[r2SCAN] spinel V2MnO4: strain at ultimate tensile strength (UTS) = 28 %, ideal tensile strength along ⟨100⟩ = 31.5 GPa
[r2SCAN] B2 AlOs: strain at ultimate tensile strength (UTS) = 14 %, ideal strength under tension parallel to c = 24.2 GPa
[r2SCAN] Heusler GaVFe2: strain at ultimate tensile strength (UTS) = 24 %, ideal tensile strength along ⟨100⟩ = 14.6 GPa
[r2SCAN] Ga3Ta5 [I4/mcm, tetragonal]: strain at ultimate tensile strength (UTS) = 20 %, ideal strength under tension parallel to c = 26.9 GPa
[r2SCAN] quadruple perovskite SrCu3Fe4O12 [Im-3]: strain at ultimate tensile strength (UTS) = 24 %, ideal tensile strength along ⟨100⟩ = 22.5 GPa
[r2SCAN] spinel Ti2LiO4: strain at ultimate tensile strength (UTS) = 28 %, ideal tensile strength along ⟨100⟩ = 30.3 GPa
[r2SCAN] TaGa3 [I4/mmm]: strain at ultimate tensile strength (UTS) = 24 %, ideal strength under tension parallel to c = 22.6 GPa
[r2SCAN+U] Ruddlesden–Popper V2Sr3O7: strain at ultimate tensile strength (UTS) = 8 %, ideal strength under tension parallel to c = 10.0 GPa
[r2SCAN] SnGaO3 [P-31m, trigonal]: strain at ultimate tensile strength (UTS) = 16 %, ideal strength under tension parallel to c = 10.49 GPa
[r2SCAN] Fe7Mn6 [R-3m, rhombohedral]: strain at ultimate tensile strength (UTS) = 20 %, ideal strength under tension parallel to c = 22.44 GPa
[r2SCAN+U] YMn7O12 [Im-3]: strain at ultimate tensile strength (UTS) = 32 %, ideal tensile strength along ⟨100⟩ = 16.6 GPa
[r2SCAN] Heusler FeCo2Ge: strain at ultimate tensile strength (UTS) = 16 %, ideal tensile strength along ⟨100⟩ = 17.84 GPa
[r2SCAN] Au3Zr5 [P4/mmm, tetragonal]: strain at ultimate tensile strength (UTS) = 32 %, ideal strength under tension parallel to c = 15.4 GPa
[r2SCAN] γ-MoC [P-6m2, hexagonal]: strain at ultimate tensile strength (UTS) = 28 %, ideal strength under tension parallel to c = 99.7 GPa
[r2SCAN] BaMgSi [P4/nmm]: strain at ultimate tensile strength (UTS) = 12 %, ideal strength under tension parallel to c = 2.09 GPa